r2SCAN with half a core hole predicts that an O atom (of a hydroxyl; neighbours Ga at 1.96 Å (which has 4 O), Zn at 2.04 Å (5 O), In at 2.52 Å (6 O); H at 0.984 Å; 0.98 Å from the defect) at interstitial H (charge +1; as a hydroxyl; nearest metals Ga at 2.4 Å, Zn at 2.5 Å, In at 2.9 Å, Zn at 2.9 Å and Zn at 3.0 Å) in low-density amorphous structure of InGaZnO₄ at 5.24 grams per cubic centimetre (remark: such values missed their lab check; a learned potential made the glass; includes a lasting rearrangement of the glass) has a shift of the onset of the O K-edge absorption (relative to the same atom without the defect) of 1.82 eV and a shift of the centroid of the O K-edge absorption (relative to the same atom without the defect) of 1.18 eV.
rev-vdW-DF2 gives the band of the antisymmetric N-H stretch of hydrogen-bonded NH2 bonded to Si (one mode per cell) at the reacting site after the step N-H* + N-Hf(NH2)3* → (N)2Hf(NH2)2* + NH3 (earlier: HfCl4 binds at N-H and loses Cl as HCl, then NH3 replaces the grafted group's Cl with NH2, releasing HCl (three times)) on β-Si3N4(0001) with 6.0 NH2 and 6.0 NH per nm² (1.5 nm² cell) (remark: such values missed their lab check in r2SCAN+rVV10; the product may have lower forms) a harmonic wavenumber of 3397 cm-1.
r2SCAN + one-dimensional multiphonon theory with HSE06 coupling gives the Cu_La defect in hexagonal La₂O₃ in No. 164 (M_tot = 0 μ_B at q = 0, M_tot = 1 μ_B at q = -1) (remark: it has rearranged away from the named sites; the host also self-traps holes; other routes probably dominate; such values missed their lab check badly, and real capture can be far faster) a direct multiphonon capture cross-section at 300 K (hole capture at charge -1) of 5.4e-15 cm².
LAK on r2SCAN geometries gives an O atom (bonded to 2 In and 1 Ga at 2.07 to 2.28 Å) in amorphous phase of In-Ga-Zn-O with 10:1:1 cation stoichiometry (non-defective cell, melt-quench realization 7) (remark: such values missed their lab check; a learned potential made the glass) a quadrupole coupling C_Q of ¹⁷O of -3.99 MHz.
r2SCAN+rVV10 gives a Ti atom (in C9H17N2O3Ti; bonded to 2 N and C, and to O of the surface) of the adsorbed product of the step O-Ti(C5H5)(NMe2)2* + O3 → O-Ti(NMe2)2(C5H5O3)* (earlier: TiCp(NMe2)3 binds at O-H and loses NMe2 as HNMe2) on SiO₂(101) (α-cristobalite, single SiOH: 4.9 nm⁻²) (coverage 0.61 × 10¹⁴ cm⁻²) (remark: the product may have lower forms) a shortest bond length Ti-N of 1.86 Å, a longest bond length Ti-N of 1.91 Å, a bond length Ti-C of 2.16 Å, a bond length Ti-O (to the surface) of 1.84 Å and a height above the adsorbate-free surface's top heavy atom of 1.5 Å.
r2SCAN with half a core hole gives an O atom (neighbours Zn at 1.95 Å (which has 4 O), Zn at 2.01 Å (4 O), Zn at 2.01 Å (4 O), In at 2.19 Å (5 O)) in amorphous In-Zn oxide (In:Zn = 1:5) (defect-free, quenched sample 2, 1 eV broadening, energy scale calibrated to ZnO's measured peak) (remark: such values missed their lab check; a learned potential made the glass) an onset of the O K-edge absorption (where the cross-section reaches 0.25 Mb) of 531.61 eV, a centroid of the O K-edge absorption (over 528 to 548 eV) of 538.82 eV, a peak energy of the O K-edge absorption (1st of 4 peaks) of 534.1 eV, a peak energy of the O K-edge absorption (2nd of 4 peaks) of 536.4 eV, a peak energy of the O K-edge absorption (3rd of 4 peaks) of 540.6 eV and a peak energy of the O K-edge absorption (4th of 4 peaks) of 545.3 eV.
PBE0-D3(BJ)//ωB97X-D3(BJ) predicts that the gas-phase reaction MoCp2 + Si(OH)(OSiH3)3 → MoH(OSi(OSiH3)3)Cp2 (second reactant: a molecular model of a lone silanol; surface modeled: silica) (remark: not checked against measurements) has a reaction enthalpy at 298 K of -124.3 kJ/mol.
rev-vdW-DF2//r2SCAN+rVV10 predicts that the reaction SbH* → Sb* + H* (decomposition of an adsorbed fragment; the group's H moves to a surface Ge atom that is bonded to its site) bridging neighbouring atoms of two dimers in one row (Si and Si) on otherwise clean Si₀.₅Ge₀.₅(001)-(2×1) coherently strained to Si (−2.0% strain) (slab model with a 2.36 nm² lateral cell) (remark: not checked against measurements; one random arrangement of the alloy; the reference surface relaxed to a lower form) has a reaction energy of 0.04 eV and a reaction energy (to the product, at the best site found) of -0.29 eV.
r²SCAN gives an O atom (bonded to 2 Ga and 2 Zn; 3.11 Å from the defect) at interstitial H (charge +1; as a hydroxyl; nearest metals Ga at 2.3 Å, Zn at 2.4 Å, Ga at 2.5 Å, Ga at 2.5 Å and Zn at 2.6 Å) in amorphous GaZnO_x (Ga/Zn = 2/1) (remark: such values missed their lab check; a learned potential made the glass) a quadrupole coupling C_Q of ¹⁷O of 2.07 MHz and a field-gradient asymmetry η of 0.50.
PBEsol gives the band of the antisymmetric Hf-Cl stretch of Cl bonded to Hf (one mode per cell) at the reacting site after the step S-H* + HfCl4 → S-HfCl3* + HCl on (SH + H)/Ge(100)-(2×1) with one pair on every dimer and all pairs oriented alike along the row (computational cell 1.3 nm² in area) (remark: the product may have lower forms) a harmonic wavenumber of 331 cm-1.
RPBE predicts that Pd grain-boundary diffusion in fcc Cu along the Σ5 (210)[001] symmetric tilt boundary (remark: the same calculation in r2SCAN missed its lab check) has an energy of the substitutional Pd above the most stable state of Pd there of 0.00 eV, an energy of the pair of substitutional Pd and a vacancy on Cu sites above the most stable state of Pd there of 0.35 eV and an energy of the Pd interstitial or interstitialcy above the most stable state of Pd there of 0.21 eV.
DD-r2SCAN + one-dimensional multiphonon theory with HSE06 coupling predicts that the Pt_Si-Cᵢ complex in diamond cubic Si (net spin moment: 1 μB for charge +1, 0 μB for charge 0, metastable defect configuration for charge +1) (remark: the same atoms are lower as another defect; the spin is unsure; from an extrapolated curve; such values missed their lab check badly, and real capture can be far faster) has a direct multiphonon capture cross-section at 300 K (hole capture at charge 0) of 2.8e-14 cm².
r²SCAN predicts that a Ga atom (bonded to 5 O; 3.51 Å from the defect) at an O vacancy (charge 0; the missing O was bonded to 3 Ga; nearest metals Ga at 1.5 Å, Ga at 1.6 Å, Ga at 2.3 Å, Ga at 3.4 Å and Ga at 3.4 Å) in amorphous GaZnO_x (Ga/Zn = 5/1) (remark: not checked against measurements; a learned potential made the glass; with the core hole its sign may differ) has an initial-state Ga 1s binding-energy shift (relative to its element's mean in the defect-free film) of 0.21 eV and an initial-state Ga 1s binding-energy shift (relative to the same atom without the defect) of 0.15 eV.
rev-vdW-DF2//r2SCAN+rVV10 predicts that the etch step *InCl2 + Cl2(g) → *InCl2-Cl + Cl (on 1 P), where Cl is shared with In (Cl2 splitting its Cl-Cl bond; once the site has reacted with 2 Cl2) on clean InP(110) slab (periodic surface cell, 1.47 nm² in area) (remark: not checked against measurements; a barrierless path may exist; a higher saddle may lie on the way; a lower path may exist; the reference surface relaxed to a lower form; the saddle covers only a later part of the step; the saddle covers only part of the step) has a reverse barrier of 0.15 eV.
one-shot HSE06 on r2SCAN+rVV10 orbitals and geometries predicts that a freestanding HfO₂ membrane with (011) faces and 8 cation layers, derived from the polar oIII polymorph (Pca2_1) (c-axis polarization, 1 HF added to each side of the slab, in-plane cell area 37 Å²) (remark: not checked against measurements; the bare film is only metastable; it may have no barrier to the lower form; sensitive to the arrangement of H; only metastable) has a change in ionisation energy from the bare film (from the bulk band edge, mean of both faces) of 1.77 eV.
r2SCAN+rVV10 predicts that a stepped Ni(100) surface with a single Mg adatom at a close-packed step has an energy at the step's foot relative to the terrace of -0.385 eV.
r2SCAN+rVV10 gives Be/Si co-substituted wurtzite AlN with cation-site fractions of 25% Be and 25% Si (zero external stress, single Al₂₄Be₁₂Si₁₂N₄₈ SQS cell, lowest-lying free (unconstrained) switching path found, 48-f.u. cell) a volume per cation site (at the transition state) of 19.19 Å³, a c/a ratio (at the transition state) of 1.630 and a calculated band gap (at the transition state) of 4.06 eV.
ωB97M-V/SMD//B3LYP-D4 with no outer waters gives Ga(C₁₀H₈N₂)(H₂O)₄³⁺ (aq) (octahedral, singlet, ligand bound by 2 ring N; ligand, in any protonation state: 2,2′-bipyridine) an intrinsic atomic orbital charge on Ga of 1.34 e, an intrinsic atomic orbital charge on the 2,2′-bipyridine ligand of 0.66 e, a mean intrinsic atomic orbital charge per water ligand of 0.25 e and an intrinsic atomic orbital charge on the most positive H of 0.456 e.
r²SCAN gives interstitial N at the (112)[1-10] symmetric tilt grain boundary in θ-CuAl2 (one solute atom per 0.83 nm²) (remark: not checked against measurements; it's nearly two separate defects in one place; on the faces it's nearly two separate defects; the fracture surfaces are metastable; may depend strongly on the coverage) a Rice-Wang change in the work of separation per solute atom (negative if embrittling) (solute at its most stable site on either fracture surface) of 0.02 eV and a change in the work of separation per area (solute at its most stable site on either fracture surface) of 0.00 J/m².
r2SCAN+rVV10 on r2SCAN geometries gives an extra Ir atom in amorphous SiO2 of low density (charge +2, Fermi level at mid-gap, mean over cells' lowest sites) (remark: not checked against measurements; the glass is a bond-switching model) a solution energy (against bulk Ir) of 8.01 eV and a solution energy (against a free Ir atom) of 0.44 eV.
LAK on r2SCAN+rVV10 geometries predicts that I-substituted 2H-MoTe₂ (P63/mmc, 6.25% of the Te sublattice, 1.6×10²¹ dopants/cm³) (bulk, supercell with neutral dopants, fixed undoped r2SCAN+rVV10 lattice, Wyckoff site symmetry 3m, spin-orbit coupling omitted) (remark: not checked against measurements; another form is close in energy, and other methods may prefer it; its carriers are neither clearly free nor bound) has a shift of the valence band edge on doping (aligned at the host's cores) of -0.069 eV, a spectral weight kept by the valence band edge of 93 % and a share of the valence band edge on I of 0.4 %.
a mean-field microkinetic model on rev-vdW-DF2 (worse than guessing on published processes) predicts that thermal ALD of Ti5Si3 on Si/Ti-terminated Ti5Si3(0001) from Ti(CH3)2Cp2, then SiH4, then H2 (doses: 10 Pa for 2 s then 100 Pa for 10 s then 100 Pa for 10 s, with 5 s purges) (remark: this model missed its lab check; the model has no sink for the precursor's carbon, so any that stays limits growth; saturation is unsure, as dense layers rebuild the surface; no growth of Ti5Si3, with solid SiC favoured; that may be false, as this functional puts deposition too far uphill) has a net Si growth per cycle (300 °C) of 0.00 atoms/nm², a net Ti growth per cycle (300 °C) of 0.00 atoms/nm², a net Si growth per cycle (400 °C) of 0.00 atoms/nm² and a net Ti growth per cycle (400 °C) of 0.00 atoms/nm².
r2SCAN+rVV10//rev-vdW-DF2 gives the reaction H2O2* → OOH* + H* on Ir(111) precovered with 3.1 acac per nm² (1.61 nm² cell, acac: acetylacetonate) (remark: the same calculation in rev-vdW-DF2 missed its lab check on clean surfaces' barriers; the layer has a lower arrangement that the search missed; the search may have missed a lower arrangement of the layer; any barrier to entering the layer is left out) an energy of the transition state relative to the gas-phase reactant of -0.14 eV.
RPBE-D3(0) on r2SCAN+rVV10 geometries gives one Ne atom on free-standing monolayer 1H-MoSe2 with one Se vacancy in the upper face (remark: r2SCAN+rVV10 missed its lab check on the few such cases measured) an adsorption energy (in its physisorption well on the upper side, negative if bound) of -0.056 eV.